formula; symmetry; case; theory; remark; result; measured
In4SbAs3; P3m1; +0.8% biaxial strain in the (0001) plane; GFN1-xTB (tight binding); -; "strain energy Es 0.977 meV/atom; mean in-plane stress σ∥ (positive = tensile) 0.652 GPa"; -
TaSbO₅; I4mm; at 9 GPa; HSE06@PBE; -; calculated electronic band gap 3.88 eV; -
CsI3; I4/mmm; -; PBE+D3(BJ); -; "crystal density 5.040 g/cm³; avg. NN distance rNN 3.534 Å; lattice constant a 4.997 Å; unit-cell edge length c 13.55 Å; average distance from the Cs site to its 4 nearest neighbors 3.534 Å"; CsI3 (Pnma): density 4.47 g/cm³
CoPd; P3̄m1; (0001) biaxial strain, ε = -3%; SevenNet-0 (machine-learned potential); not the ground state; volume 13.1 Å^3/atom; -
LaYNb2O8; P2; -0.75% biaxial strain in the (100) plane; r2SCAN; -; strain perpendicular to the (100) plane 0.577 %; -
SnSb₂Te₄; -; freestanding sheet; HSE06; doubtful: the step to a band edge, which was taken from another method's bands, may not hold here; calculated smallest direct gap 0.947 eV; -
GaAlP₂; Ima2; -; PBE; -; "crystal density 3.153 g/cm³; avg. NN distance rNN 2.383 Å; lattice constant a 7.789 Å; lattice parameter b 7.788 Å; unit-cell edge length c 11.02 Å"; -
GeSiO₄; P2₁2₁2; (100) biaxial strain, ε = +2.4%; rigid-ion Morse (force field); -; volume 9.1 Å^3/atom; -
SnGeO₂; P4/nmm; -; rev-vdW-DF2; -; "lattice constant a 3.730 Å; unit-cell edge length c 9.223 Å; crystal density 5.781 g/cm³; avg. NN distance rNN 2.165 Å; distance from oxygen to the closest atom in its first coordination shell 2.111 Å; maximum first-shell bond length around oxygen 2.218 Å"; -
Sn₂In₆FeLa₂; P4/mmm; -; PBE; -; maximum site-projected spin moment 2.180 μ_B; -
Na₄BrCl₃; Pm3̄m; -; r²SCAN+D3(BJ); -; calculated electronic band gap 5.80 eV; -
InAuAsI; P3m1; -; PBE+D3(BJ); -; calculated electronic band gap 0.00 eV; -